DFT results

4H-SiC (P63mc), Au on Si's site, 4H polytype, hexagonal (h) Si site, charge -1, 2 unpaired electrons, no free-carrier scattering, 1e20 defects/cm³ by PBEsol (partly with r²SCAN force constants) + T-matrix and Boltzmann transport (remark: the same calculation in r2SCAN missed its lab check on dopants that give free carriers; leaves out scattering by the defect's spin or reorientation; from a small supercell, whose images affect the defect strongly; rough, as its distortion may be an artifact of one k-point; the force constants are rough; sensitive to a small gap between the defect's levels) → average defect scattering rate of 2 THz phonons from mass contrast alone 5.2 ns⁻¹, average defect scattering rate of 3 THz phonons from mass contrast alone 80 ns⁻¹, average defect scattering rate of 4 THz phonons from mass contrast alone 800 ns⁻¹, average defect scattering rate of 6 THz phonons from mass contrast alone 110 ns⁻¹, average defect scattering rate of 8 THz phonons from mass contrast alone 60 ns⁻¹, average defect scattering rate of 12 THz phonons from mass contrast alone 67 ns⁻¹
GeRhTa (Pnma, No. 62), at the r2SCAN equilibrium geometry, lattice constants ordered b < a < c by LAK → ballistic conductance per unit area across the (111) plane 0.118 ×10¹⁵ S/m²
rutile TiO<sub>2</sub> supercell (8 formula units) containing 1 oxygen vacancy and 2 Sc substituting for Ti, (101) film commensurately strained to a IrO<sub>2</sub> substrate, minimum-energy configuration among those examined, P1, ideal rutile crystal axes, single domain, 0 K, all strains held constant by PBEsol (remark: the same calculation in r2SCAN+rVV10 missed its lab check; undoped rutile TiO2 comes out much too soft) → large-signal out-of-plane permittivity over ±1 MV/cm 44.3, out-of-plane induced polarization at 1 MV/cm (stiffer sense) 3.77 μC/cm2, out-of-plane W<sub>st</sub> at 1 MV/cm (stiffer field polarity) 1.86 J/cm³
a-Si<sub>3</sub>N<sub>4</sub> slab terminated by NH<sub>2</sub> (4.3 nm⁻²) and NH (4.3 nm⁻²), reaction [C4H10O3Si]H* + HfCp(NMe2)3 → [C4H10O3Si]Hf(C5H5)(NMe2)2* + HNMe2 (HfCp(NMe2)3 = (cyclopentadienyl)tris(dimethylamido)hafnium) at a full inhibitor layer of butyltrihydroxysilane (bound by Si(nBu)(OH)3 + NH2* → SiC4H11O3* + NH3; 3.4 per nm²), 1.16 nm² supercell, gas pressure 10 Pa by transition-state theory on ωB97M-V//r²SCAN+rVV10 (remark: not checked against measurements; an unconfirmed saddle; its edge-sharing tetrahedra may be unusually reactive; one patch of a glass that a learned potential made; the slab has a lower form; with estimated vibrations) → Arrhenius parameter E<sub>a</sub> for the rate constant from the adsorbed state at 250 °C 0.52 eV, log10[k(250 °C)/s⁻¹] for the adsorbed precursor state reacting 4.0, log10(k<sub>rev</sub>/s⁻¹) at 250 °C 6.8, log10 of the fraction of impinging molecules that react at 250 °C -7.6
NaCl-type MgO with 1 Be substituted for Mg per 16 formula units, R3m phase, (001) film, biaxial strain of 0%, a ≤ b in pseudocubic notation by PBEsol on r²SCAN+rVV10 geometries (remark: this method missed its lab check) → ion-clamped dielectric constant in the a direction 3.18, optical dielectric constant along the b axis 3.18, high-frequency relative permittivity parallel to the c axis 3.18
P substituting for one Rh atom at a depth of 3.7 Å in Rh(100) by rev-vdW-DF2 (remark: this method missed its lab check on pure metals) → energy change on replacing one rhodium atom with phosphorus drawn from gaseous PH<sub>3</sub> less 3/2 H<sub>2</sub>, the removed atom going to solid rhodium -0.37 eV
aqueous cleavage of the Si-O bond of SiF3-OSO2OH (a cluster model of SiO2 in sulfuric acid) by OH⁻, with 3 extra explicit water molecules and 1 M etchant, via an associative route by ωB97M-V/C-PCM//B3LYP-D4 (remark: this method missed its lab check; the change with temperature is unreliable) → per-bond log10 TST rate (rate in s⁻¹) for 1 M etchant at T = 80 °C 9.7
single Ru interstitial in amorphous SiOₓ, x = 1.5, midgap Fermi level by PBEsol on r²SCAN geometries (remark: not checked against measurements; the glass is a bond-switching model) → charge state with the lowest formation energy 0.00 e
Si<sub>2</sub>N<sub>2</sub>O (amorphous), reaction Si-N + HF → Si-F + H-N of one molecule with one Si-N bond, for cleavage of one 1.75 Å bond selected for a low transition-state energy, where the attacked Si has 4 N neighbors and the departing N has 3 Si neighbors, with angles of 115° and 154° to the bond at that N by r²SCAN on r²SCAN+rVV10 geometries (remark: the same calculation in r2SCAN+rVV10 missed its lab check on reaction energies; a learned potential made the glass; the attacked bond doesn't fully break) → energy change on reaction, starting from the free gas and the gas-free glass (negative when favoured) -0.08 eV
N substituting for O near the a-HfO<sub>2</sub>/a-InGaZn<sub>4</sub>O<sub>7</sub> interface, at a depth of 2.7 Å in amorphous InGaZn<sub>4</sub>O<sub>7</sub> from interface 1 by HSE06 (remark: one site in one model; shallow levels aren't counted; includes a wider rearrangement of the stack) → q(E<sub>F</sub> = E<sub>VBM</sub>), a-InGaZn<sub>4</sub>O<sub>7</sub> 3 e, equilibrium charge state at E<sub>F</sub> = E<sub>C</sub> in a-InGaZn<sub>4</sub>O<sub>7</sub> -1 e
theta-aluminum oxide, vacancy–vacancy complex (V<sub>Al</sub>–V<sub>O</sub>), charge +2, spin 3/2, on the Al site with 4 O at a mean 1.77 Å and the O site with 3 Al at a mean 1.83 Å, about Cs symmetry, nucleus: Al with 6 O at 1.85 to 2.02 Å, 1.91 Å from the atom with the most spin, mean of 2 alike by DD-PBE0 on HSE06 geometries (remark: the ground state is unsure) → quadrupole coupling constant C<sub>Q</sub>(²⁷Al) 3.55 MHz, atomic spin population (Voronoi partitioning) -0.006 electrons
the aqueous cleavage of the Si-O bond of SiF3-OSi(OSiH3)3 (a cluster model of SiO2) by HF2⁻, 3 further explicit waters, etchant at 1 mol/L, associative path by PBE0-D3(BJ)/SMD//B3LYP-D4 (remark: this method missed its lab check; no saddle was found, so a constrained structure stands in for it) → first transition-state free energy referenced to the reactants at infinite separation (silicon–fluorine bond formation, 25 °C) 28.1 kJ/mol, G<sub>rel</sub> of the 4th TS (Si–O bond-breaking step, 25 °C, separated reactants as reference) -15.5 kJ/mol
a-InZnO (In:Zn = 1:1), O atom (bonded to 3 In and 1 Zn; 2.78 Å from the defect) at an O vacancy (charge 0; the missing O was bonded to 4 In; nearest metals In at 1.9 Å, In at 2.1 Å, In at 2.2 Å, In at 2.4 Å and Zn at 3.5 Å) by LAK on r²SCAN geometries (remark: such values missed their lab check; a learned potential made the glass; it may ionize in a larger cell) → ¹⁷O quadrupole coupling C_Q (eQV_zz/h) 2.14 MHz
cluster of 6 Mg atoms on a WSe<sub>2</sub> monolayer, lowest-energy geometry found, no chemical reaction with the support by PBEsol (remark: the same calculation in r2SCAN+rVV10 missed its lab check; rests on an intact structure that is metastable against reacting with the surface) → island binding energy per atom with respect to well-separated adatoms (> 0 if bound) 0.49 eV, energy cost of splitting off one atom as an isolated adatom 0.67 eV, energy per atom relative to the bulk metal 0.93 eV, average binding energy per atom of the supported cluster, free-atom reference (positive = bound) 0.79 eV, reaction energy for dissociation into adsorbed fragments of 4 and 2 atoms 1.04 eV, reaction energy for dissociation into adsorbed fragments of 3 and 3 atoms 0.79 eV
NiAl (Pm-3m), in shear on (110) along [001], other stresses relaxed by r2SCAN (remark: this method missed its lab check; in r2SCAN an instability sets in before the peak) → τ<sub>ideal</sub> (true shear stress, first peak) 18.7 GPa, normalized ideal shear strength τ<sub>max</sub>/G 0.141
transition state of the gas-phase oxidative addition Ru(cymene) + H2 → RuH2(cymene), triplet path, step 2 of 2; cymene: p-cymene by ωB97X-D3(BJ) → scissile H–H bond distance 1.28 angstrom, breaking H–H bond order from Mayer analysis 0.24, d(Ru–H) for the bond formed by the reaction 1.62 angstrom
Co-for-Al substitution at the CSL interface of CoAl(110) and 3C-SiC(111) (Si-terminated), antisite areal density 1/0.90 nm⁻², 8:11 coincidence-site supercell, twisted by 12.4°, with 3.1% and -3.3% strain on SiC by PBEsol (remark: the same calculation in r2SCAN missed its lab check; an idealized interface, with no sites tried inside the SiC; the host has moments that may be an artifact; the interface was relaxed in a higher electronic state; includes a transfer of charge that parted faces wouldn't have) → Rice–Wang strengthening energy per antisite atom on the SiC fracture surface (positive if strengthening, negative if embrittling) 2.56 eV
a-GaZnO (Ga:Zn = 5:1), O atom (bonded to 2 Ga and 1 Zn; 2.88 Å from the defect) at an O vacancy holding one H (charge +1; as H on metal; the missing O was bonded to 3 Ga; nearest metals Ga at 2.0 Å, Ga at 2.4 Å, Ga at 2.5 Å, Ga at 3.1 Å and Zn at 3.5 Å) by HSE06 on r²SCAN geometries (remark: such values missed their lab check; a learned potential made the glass) → ¹⁷O quadrupole coupling C_Q (eQV_zz/h) 5.34 MHz
brookite TiO2 with 1 Al for Ti and 1 P for Ti in 8 formula units, space group P1, fully optimized lattice, most stable atomic arrangement found by r²SCAN+rVV10 (remark: not checked against measurements; the brookite cell is partly reconstructed; the brookite cell's phonons weren't tested) → shortest crystallographic axis length 5.182 angstrom, intermediate lattice parameter 5.305 angstrom, largest of the lattice constants a, b and c 9.061 angstrom, V<sub>f</sub>.u. 31.07 Å3, greatest distance of any atom from its ideal site 0.92 angstrom
O vacancy in the near-interface region of crystalline monoclinic HfO<sub>2</sub>(001) on amorphous SiO<sub>2</sub>, within a-SiO<sub>2</sub>, 4.8 Å beyond interface 1, first shell of 2 Si by HSE06 (remark: one site in one model; shallow levels aren't counted) → stable charge state with the Fermi level at the VBM of monoclinic HfO<sub>2</sub> 2 e, stable charge with the Fermi level at the CBM of monoclinic HfO<sub>2</sub> 0.00 e
amorphous InGaZnO<sub>4</sub> generated with a cooling rate of 3 K/ps, O vacancy (charge +1; the missing O was bonded to 3 In and 1 Zn; nearest metals In at 2.1 Å, Zn at 2.2 Å, In at 2.6 Å, In at 3.1 Å and In at 3.3 Å) by r2SCAN (remark: not checked against measurements; a learned potential made the glass; it may ionize in a larger cell; this form is never the stable one in HSE06) → RMS field spread σ<sub>B</sub> of the whole In, Ga and H EPR hyperfine pattern about its center of gravity 276.2 mT, standard deviation σ of the entire In, Ga and H hyperfine pattern in ESR after removing the nucleus with the largest contribution 76.3 mT, spin participation ratio (as a fraction of a cell of about 170 atoms) 0.124
the gas-phase dissociation GaH3(PMe3)⁻ (in loosely held pieces) → GaH2(PMe3)⁻ + H by ωB97M-V//ωB97X-D3(BJ) (remark: not checked against measurements; the ion is at best metastable; a dipole-bound anion wouldn't show in this basis) → D(0 K) 2.34 eV
amorphous HfF4, reaction Hf* + 4 F* + Ga(NMe2)3(g) → Hf vacancy + HfF3(NMe2)(g) + GaF(NMe2)2(g) at a top Hf atom (originally bonded to 6 F), 1.39 nm² cell by ωB97M-V//r²SCAN+rVV10 (remark: r2SCAN+rVV10 missed its lab check on which materials etch; one site of one small amorphous model) → overall reaction energy, normalised to the number of atoms removed 3.45 eV
MgO (Fm-3m), vacancy of Mg, charge 0, spin 1, about D4h symmetry, nucleus: O with 5 Mg at 2.01 to 2.06 Å, 3.05 Å from the atom with the most spin, mean of 4 alike by r²SCAN on HSE06 geometries (remark: HSE06, which gave the structure, may spread the hole too far; the sign means little, as η is near 1) → ¹⁷O quadrupolar coupling constant C<sub>Q</sub> 0.58 MHz
gas-phase reaction NiBr → Ni + Br by PBE0-D3(BJ) (remark: a ground state's spin is unsure) → bond dissociation enthalpy at 298 K 320.1 kJ/mol, entropy change of the reaction at 298 K and 1 bar 98 J/(mol K)
(2×2)-O/Ru(0001) (0.25 ML, hcp hollow), surface Ru atom (bonded to O and 9 Ru, and to Br of the adsorbate; 1.2 Å below the adsorbate-free surface's top heavy atom; one of 3 alike) beside intact adsorbed HfBr4, adsorption density 0.99 nm⁻² by r²SCAN on r²SCAN+rVV10 geometries (remark: partly dissociated, with a bond stretched by over 18%; a bond of the surface opens) → ground-state Bader charge of Ru 0.29 e, q<sub>Bader</sub>(Ru) with the core hole (hole charge included) -0.03 e, peak-to-peak variation of the initial-state ruthenium 3d5/2 shift among like atoms 0.09 eV
platinum (Pt) (Fm-3m, No. 225), substitutional Bi on the Pt site at the (111) intrinsic stacking fault by PBEsol on r²SCAN geometries (remark: not checked against measurements) → E<sub>seg</sub> at the site nearest the fault plane, negative for binding -0.338 eV
the gas-phase reaction WOCl4 + NH3 → WOCl3(NH2) + HCl by CCSD(T)//PBE0-D3(BJ) (remark: not checked against measurements; the barrier from the reactants' complex may be much higher) → one-step enthalpic barrier at 298 K, measured from the isolated reactants 55.1 kJ/mol
a-GaZnO (Ga:Zn = 1:1), O atom (bonded to 1 Ga and 2 Zn at 1.80 to 1.96 Å), pristine, quenched model 2 by r²SCAN with semicore states (remark: such values missed their lab check; a learned potential made the glass; the sign means little, as η is near 1) → ¹⁷O quadrupole coupling C_Q (eQV_zz/h) -4.41 MHz
a-SiO<sub>2</sub> with 4.1 surface OH sites per nm², etch step (*O)SiF3 + CF4(g) → *OCF3 + SiF4(g) (CF4 breaking the last Si-O back bond; once the site has reacted with 2 HF), initial d(Si-F) = 1.56, 1.57, 1.57 Å and d(Si-O) = 1.60 Å at the reacting Si, 1.60 Å bond broken, cell area 1.45 nm² by r²SCAN+rVV10 (remark: not checked against measurements; a better way to the gas may need less; one patch of a glass that a learned potential made; one site of one small amorphous model; the surface is metastable, as it has a lower form) → E<sub>des</sub> of the gaseous product 0.35 eV
the aqueous oxidation of the Ge-Si bond of GeH(SiH3)F-SiH3 (a cluster model of SiGe) by H2O2, 3 further explicit waters, etchant at 1 mol/L, multistep oxidation by ωB97M-V/C-PCM//B3LYP-D4 (remark: this method missed its lab check; no saddle was found, so a constrained structure stands in for it) → free energy of the second transition state (Ge–Si bond breaking) relative to the isolated reactants at 25 °C 97.2 kJ/mol
subsurface nitrogen occupying an interstitial position in Ir(111), least strongly bound atom of the N adlayer (10.3 nm⁻², 6 per cell), lowest-energy site at a depth of 2.15 to 4.3 Å, other adatoms remaining on the surface by r²SCAN+rVV10 on rescaled rev-vdW-DF2 geometries (remark: the same calculation in rev-vdW-DF2 missed its lab check on pure metals; reference state: metastable, as a structure with two adatoms bonded lies lower) → energy with respect to surface-adsorbed N 1.64 eV